DFT results

r2SCAN+rVV10 gives O2 adsorbed on bare diamond(100), with symmetric dimers (2×1) (coverage 0.99 per nm², intact) (remark: at best metastable, as a reacted form is lower in r2SCAN+rVV10) a shortest bond from adsorbate O to surface C of 1.44 Å and a maximum adsorption-induced O–O bond length change of 0.293 Å.